- trigonal In₂Al₄P₅Sb (P3m1), +1.5% biaxial strain in the (10-10) plane: r²SCAN elastic strain energy 4.891 meV per atom, mean biaxial stress (tension positive) 2.197 GPa
- YAlGeO5 (Pbam), +3.38% shear strain between [100] and [001]: GGA-PBEsol average electron effective mass 0.45 m₀
- monoclinic Ru₆Al₄SiGe (C2/m), +0.5% uniaxial strain along [100]: r²SCAN R at 589 nm 24.87 %, 589 nm refractive index 2.331, extinction coefficient k at 589 nm 1.146, 193 nm refractive index 2.607, extinction coefficient k at 193 nm 1.155
- La2Ag3Al4Ge (P-4m2): LAK mean density of states in a window of roughly ±0.2 eV centred on E_F 0.369 states/eV per atom
- CoPt2 (I4/mmm), on the lattice of CoCu2: r²SCAN mean density of states in a window of roughly ±0.2 eV centred on E_F 0.645 states/eV per atom, mean magnitude of the group velocity on the Fermi surface 6.099 10⁵ m/s, spin polarization near the Fermi level -37.01 %, highest spin magnetic moment among all atomic sites 1.862 μB
- triclinic C₇H₉NO₂Se (P1), +2.4% uniaxial strain along [001], other dimensions held: rVV10 (remark: doubtful: the cell isn't fully relaxed) elastic strain energy 0.607 meV per atom, uniaxial tensile stress (negative in compression) 0.794 GPa
- GaB5N3P3 (Cm): PET-OMAD-S (machine-learned potential) volume 9.5 Å^3/atom
- orthorhombic CH₃SnNO (Pnma): rVV10 enthalpy of formation -0.15 eV/atom